First-principles data

## Mg3ZnGe2O8 (R-3m)
mBJ results
calculated lowest direct band-gap energy E_dir: 4.222 eV

## rhombohedral zinc germanium nitride (ZnGeN₂) (#160)
PET-MAD-S 1.6+D3(BJ) (machine-learned potential) results
B0: 165 GPa

## Fe2PtCo (Pmmm)
GGA-PBEsol results
electronic density of states near the Fermi level (within about 0.2 eV): 1.018 states/eV per atom
mean carrier speed at the Fermi energy: 3.084 10⁵ m/s
spin polarization near the Fermi level: -61.43 %
largest atomic spin magnetic moment: 2.713 μ_B

## orthorhombic HfZr₂O₆ (#71), 1.5 GPa
GGA-PBEsol results
remark: doubtful
orientationally averaged effective hole mass (harmonic average): 0.702 m₀